Simulation summary

CuGaGe2P4 (space group I-42m) / r2SCAN+rVV10 / magnetic moment 0.0 μB/atom
K$_{2}$HfSi$_{3}$O$_{9}$·H$_{2}$O (space group P2$_{1}$2$_{1}$2$_{1}$) / r²SCAN / magnetic moment 0.0 μB/atom
1T-platinum ditelluride / r2SCAN+D4 / magnetic moment 0.0 μB/atom
NiInCr4S8 (space group F-43m) / r²SCAN / magnetic moment 0.0 μB/atom